Calculated properties

Task: estimate the DFT-LDA result for Cu3Ge (311) in Pm-3m, No. 221 (6.6 Å slab).
Answer: average DOS within approximately ±0.2 eV of the Fermi level 0.348 states/eV per atom

Q: What does HSE give for Hf2ZrNbN3 (11-20) in R3m, No. 160 (7.9 Å slab)?
A: The average DOS within approximately ±0.2 eV of the Fermi level is 0.371 states/eV per atom.

Q: What does r²SCAN give for the (11-20) surface of SrPtPdO6 in P312 (7.8 Å film)?
A: The average DOS within approximately ±0.2 eV of the Fermi level is 0.918 states/eV per atom.

Q: What does DFT-LDA give for a (001) film of Ta10Nb (about 7 Å thick ({510} on the underlying cubic axes))?
A: The average DOS within approximately ±0.2 eV of the Fermi level is 1.016 states/eV per atom.

Task: estimate the GGA-PBEsol result for PuRu2Si2 in I4/mmm, No. 139.
Answer: average DOS within approximately ±0.2 eV of the Fermi level 2.185 states/eV per atom, electron spin polarization in an energy window around EF 75.23 % and largest local magnetic moment (spin contribution) 4.835 μB

Q: What does r2SCAN+rVV10 give for Mn2AlSi (110) in P4/mmm, No. 123 (6.1 Å slab)?
A: The average DOS within approximately ±0.2 eV of the Fermi level is 0.556 states/eV per atom, the electron spin polarization in an energy window around EF is -23.36 % and the largest local magnetic moment (spin contribution) is 3.326 μB.

Q: What does r2SCAN+SOC give for Y2ZrP3 (100) in I4/mmm, No. 139 (3.9 Å slab)?
A: The average DOS within approximately ±0.2 eV of the Fermi level is 0.290 states/eV per atom.

Task: estimate the HSEsol result for an isolated sheet of TaSnPtS6 in Cm, No. 8 (number of layers: 2).
Answer: average DOS within approximately ±0.2 eV of the Fermi level 0.292 states/eV per atom